Computed values

When the complex formed by a B dopant on a Mg site and a Na dopant on a Mg site in B1 magnesium monoxide (charge 0, atom: Na with 6 O at 2.15 to 2.24 Å and 1 B at 2.44 Å, part of the defect) is calculated with PBEsol ΔSCF on r²SCAN geometries (remark: such values missed their lab check, which had only other elements), the Na 1s binding energy minus that of sodium substituting for magnesium in charge state -1 is 0.84 eV.
When a neutral Se atom on Sb's site in adsorbate-free GaSb(110) (1.58 nm² simulation cell) is calculated with HSE06-D3(BJ)//r²SCAN+rVV10 (remark: r2SCAN+rVV10 missed its lab check; may include the trapping of the dopant's carrier), the E$_{seg}$ (layer 6 → top layer), negative if favorable is -0.99 eV, the E(layer 2) − E(layer 6) is -0.44 eV, the energy change on moving the atom from the sixth layer to the third layer is -0.09 eV and the E$_{seg}$(6→4), negative = favourable is -0.21 eV.
When the reaction Rh(acac)(CO)2* → Rh(acac)(CO)* + CO* on Rh(111) precovered with 3.8 CO per nm² (1.57 nm² cell, acac: acetylacetonate) is calculated with r²SCAN+rVV10//rev-vdW-DF2 (remark: the same calculation in rev-vdW-DF2 missed its lab check on clean surfaces' barriers; the slab's lower magnetic state isn't used), the E$_a$ from the adsorbed reactant is 0.39 eV, the transition-state energy referenced to the vapor-phase reactant is -3.81 eV and the transition-state destabilization relative to the clean surface, both energies referenced to the gas (positive = less stable) is -0.10 eV.
When single Hf atom on free-standing graphene with a six-atom vacancy (one ring removed) whose 6 edge atoms are each terminated by one F is calculated with HSE06+rVV10 on r²SCAN+rVV10 geometries (remark: not checked against measurements; a trap on the path costs more to leave), the cross-layer diffusion barrier starting at the landing site is 0.52 eV.